DFT results

compound & method & remark & log10(k$_{f}$/s⁻¹) at 200 °C & log10(k$_{f}$/s⁻¹) at 300 °C & log10(k$_{f}$/s⁻¹) at 400 °C \\
\hline
Hf(NH$_{3}$)Cl$_{2}$* → Hf(NH$_{3}$)Cl* + Cl* on Hf/N-terminated HfN(100) & harmonic transition-state theory on optB88-vdW//rev-vdW-DF2 & the same calculation in rev-vdW-DF2 missed its lab check on barriers & 2.9 & 4.6 & 5.8 \\